{"formula": "Ca2MgTeSe2", "sg": "#71", "xc": "DFT-r2SCAN", "calculated direct band gap [eV]": 2.46}
{"formula": "BaPd2Se3", "sg": "#92", "xc": "DFT-HSE06", "calculated direct band gap [eV]": 1.50, "calculated Eg (with SOC) [eV]": 1.26}
{"formula": "Gd3SiO5N", "sg": "#36", "xc": "DFT-r2SCAN", "calculated direct band gap [eV]": 4.00}
{"formula": "BiScS3", "sg": "#62", "xc": "HSE06+D3", "calculated direct band gap [eV]": 2.45, "calculated Eg (with SOC) [eV]": 1.82, "ρ [g/cm^3]": 5.75}
{"formula": "DyY3S6", "sg": "#11", "xc": "DFT-HSE06", "remark": "4f levels left out", "calculated direct band gap [eV]": 1.57, "calculated Eg (with SOC) [eV]": 1.52}
{"formula": "KInGe4Se6S4", "sg": "#5", "xc": "DFT-HSE06", "calculated direct band gap [eV]": 3.21, "calculated Eg (with SOC) [eV]": 3.00}
{"formula": "Ga2O3", "sg": "P61", "expt.": "Ga2O3 (C2/m): band gap 4.9 eV (direct); Ga2O3 (β, C2/m): smallest direct gap 4.9 eV (ARPES)", "xc": "DFT-HSE06", "calculated direct band gap [eV]": 4.58, "calculated Eg (with SOC) [eV]": 4.52}
{"formula": "SnSO4", "sg": "#62", "xc": "DFT-HSE06", "calculated direct band gap [eV]": 5.47}